Computed values

Q: What does r2SCAN+rVV10 give for a surface Ru atom (bonded to 9 Ru, and to 2 C of the adsorbate; 0.1 Å above the adsorbate-free surface's top heavy atom) beside intact adsorbed Ru(acac)3 on pristine Ru(0001) (coverage 0.63 per nm²) (remark: partly dissociated, with a bond stretched by over 18%)?
A: The shortest Ru-Ru bond distance is 2.59 Å, the d_max(Ru–Ru) is 2.86 Å, the shortest Ru–C_ads bond distance is 2.18 Å and the longest Ru–C(ads) bond length is 2.24 Å.